monoclinic HfO₂, technetium-for-hafnium substitution, charge +1, spin 1, about C1 symmetry, nucleus: O with 1 Tc at 1.93 Å and 2 Hf at 2.14 to 2.20 Å, 1.93 Å from the atom with the most spin / DD-PBE0 on HSE06 geometries / isotropic ¹⁷O HFCC -4.60 MHz / ¹⁷O anisotropic hfi parameter (A∥ − a)/2 -5.38 MHz / CQ(¹⁷O) -4.27 MHz / Voronoi spin population of the atom 0.083 electrons